Calculated properties

Task: estimate the HSEsol result for WMoO6 (space group Pm) (remark: doubtful).
Answer: mean electron effective mass 0.72 electron masses